DFT results

β-Si3N4(0001) with 6.0 NH2 and 6.0 NH per nm², band of the Si-N stretch of NH2 bonded to Si (one mode per cell) at the reacting site after the step N-H* + SiH3(NiPr2) → N-SiH3* + HNiPr2, 1.5 nm² cell
functional: rev-vdW-DF2
remark: such values missed their lab check in r2SCAN+rVV10; the product may have lower forms
harmonic wavenumber: 814 cm-1